outward diffusive transport of O at the mixed Al–Ru termination of RuAl(110) (8 O adatoms per cell (10.5 per nm²), the least tightly bound one going from its lowest-energy absorbed state 2.15–4.3 Å deep to the lowest-energy one up to 2.15 Å deep, the rest staying on the surface) was studied in RPBE on rescaled rev-vdW-DF2 geometries (remark: not checked against measurements), where its overall barrier (without zero-point energy) equals 0.87 eV.
Within r2SCAN+rVV10, the ligand transfer F* + Al(C2H5)3 → C2H5* + AlF(C2H5)2, which hands C2H5 to a top Hf atom (originally bonded to 6 F) on HfF4 in amorphous form (1.39 nm² surface cell) (remark: this method missed its lab check on barriers; a higher saddle may lie on the way; a lower path may exist; a more strongly bound state lies off this path; one site of one small amorphous model) is found to have an overall barrier (largest rise from any state to a later one, desorption included) of 2.04 eV.
Within RPBE on rescaled rev-vdW-DF2 geometries, N migration (outward) at Al3Ta(110) (Al termination) (3 N adatoms per cell (4.3 per nm²), the least tightly bound one going from its lowest-energy absorbed state 2.15–5 Å deep to the lowest-energy one up to 2.15 Å deep, the rest staying on the surface) (remark: not checked against measurements) is found to have an overall barrier (without zero-point energy) of 0.56 eV.
The etch step (*O)3SiCl + HF(g) + H2O(g) → (*O)2SiClF + *OH + H2O(g) (HF breaking the Si-O back bond, with H2O as the proton's relay) on α-cristobalite SiO2(101) surface with a coverage of 4.9 Cl/nm² (1.63 nm² surface cell) was studied in rev-vdW-DF2//r2SCAN+rVV10 (remark: r2SCAN+rVV10 missed its lab check on barriers; a better way to the gas may need less), where its overall barrier (largest rise from any state to a later one, desorption included) equals 1.36 eV.
The reaction O-H* + Ta(NMe2)5 → O-Ta(NMe2)4* + HNMe2 (first ligand exchange) on hydroxylated monoclinic HfO2 (-111) with terminal OH, bridging OH and H2O densities of 2.3, 2.3 and 2.3 nm⁻² respectively (1.31 nm² surface cell) was studied in rev-vdW-DF2//r2SCAN+rVV10 (remark: r2SCAN+rVV10 missed its lab check on barriers; the path ends above the lowest product, and the step's own rise may be far lower), where its overall barrier (largest rise from any state to a later one, desorption included) equals 0.55 eV.
Within RPBE on rescaled rev-vdW-DF2 geometries, inward diffusion of H at the Si/Ti-terminated TiSi(210) surface (axes b < c < a, 1.0 H atoms/nm², from its most stable site up to 2.15 Å deep to that 2.15 to 4.3 Å deep) (remark: not checked against measurements) is found to have an overall barrier (without zero-point energy) of 0.85 eV.
Within r2SCAN+rVV10 on rescaled rev-vdW-DF2 geometries, inward diffusion of F at the stepped Mo(321) surface (the most weakly bound atom of an adsorbed layer of 10.8 F atoms/nm² (6 per cell), with the others left on the surface, from its most stable site up to 2.15 Å deep to that 2.15 to 4.3 Å deep) (remark: not checked against measurements) is found to have an overall barrier (without zero-point energy) of 0.82 eV.
Within RPBE//r2SCAN+rVV10, the reaction O-H* + TiCl4 → O-TiCl3* + HCl (first ligand exchange) on hydroxylated bixbyite Y2O3(111), with 3.1 bridging OH per nm² (1.94 nm² cell) (remark: r2SCAN+rVV10 missed its lab check on barriers; a lower path may exist; other bonds change too) is found to have an overall barrier (largest rise from any state to a later one, desorption included) of 0.71 eV.
Within RPBE//r2SCAN+rVV10, the etch step *PH2 + *PH → *P + PH3(g) (PH3 forming from PH2 and a neighbouring PH; once the site has reacted with 3 HF) on pristine GaP(110) (1.25 nm² surface cell) (remark: not checked against measurements; a better way to the gas may need less; the initial surface may have a lower form) is found to have an overall barrier (largest rise from any state to a later one, desorption included) of 1.00 eV.
Within rev-vdW-DF2, inward diffusion of O at the TiN(100) surface (O at 1.4 at./nm², from its strongest binding site on the surface to its strongest within 2.15 Å below it) (remark: not checked against measurements) is found to have an overall barrier (without zero-point energy) of 3.25 eV, a zero-point correction to the barrier of -0.01 eV and a rate prefactor (300 °C) of 2.6e+12 s⁻¹.
Within rev-vdW-DF2//r2SCAN+rVV10, the etch step *RuF4 + *F → RuF5(g) (the Ru is an adatom, and takes F from the terrace) on Ru(10-10) with 4.4 F/nm² on the terrace (0.92 nm² surface cell) (remark: not checked against measurements; a structure isn't fully relaxed; its electronic state is in doubt; other bonds change too; r2SCAN+rVV10's magnetism here may be an artefact; the open-shell product is less sure) is found to have an overall barrier (largest rise from any state to a later one, desorption included) of 5.51 eV.
Within r2SCAN+rVV10, the reaction N-H* + V(NMe2)4 → N-V(NMe2)3* + HNMe2 (first ligand exchange) on β-Si3N4(0001) with 6.0 surface NH2 and 6.0 surface NH species per square nanometre (1.50 nm² surface cell) (remark: this method missed its lab check on barriers; includes a rearrangement after desorption) is found to have an overall barrier (largest rise from any state to a later one, desorption included) of 1.41 eV.